Calculated properties

At the r2SCAN+rVV10//rev-vdW-DF2 level, the dissociation of adsorbed N₂H₄ into 2 adsorbed NH₂ on Mo(110) with 1.7 preadsorbed (CH₃)₃CN per nm² (supercell area of 1.75 nm²) (remark: the same calculation in rev-vdW-DF2 missed its lab check on clean surfaces' barriers; any barrier to entering the layer is left out) shows a transition-state energy referenced to the vapour-phase reactant of -1.44 eV.